Calculated properties

| Formula | Method | Result |
|---|---|---|
| hexagonal Ru(0001) with a bcc Li(111) overlayer | r²SCAN+rVV10 | ideal work of separation 2.42 J/m^2; smallest cross-interface atomic separation 2.45 Å; V_CPD -2.24 eV |
| Si0.46875Ge0.53125/Si0.71875Ge0.28125 on Si0.75Ge0.25(001) | HSE06 + SOC | barrier height for electrons going from Si0.46875Ge0.53125 to Si0.71875Ge0.28125 -0.118 eV; barrier height for holes going from Si0.46875Ge0.53125 to Si0.71875Ge0.28125 0.255 eV; computed energy gap of Si0.46875Ge0.53125 0.879 eV; computed energy gap of Si0.71875Ge0.28125 1.02 eV |